Calculated properties

According to r2SCAN, a Si dangling bond (backed by two O and one Si) with added Br near the interface of SiO2 on Si0.75Ge0.25(110) strained to Si (1.4 Å into the amorphous SiO2 from interface 1) (remark: one site in one model; the site was built around H, so may be tight; a lower structure may be missing; not checked against measurements) has an energy gain on capture of a free Br atom (positive if bound) without change of the charge state 0 of 3.33 eV, a binding energy relative to an isolated Br atom (positive if bound) with the Fermi level at the valence band maximum of Si0.75Ge0.25 of 3.29 eV, a Br removal energy referenced to the free atom at E_F = (E_c + E_v)/2 of Si0.75Ge0.25 (positive if bound) of 3.33 eV and a bromine binding energy referenced to the isolated atom in the n-type limit (Fermi energy at the CBM of Si0.75Ge0.25, positive if favorable) of 3.33 eV.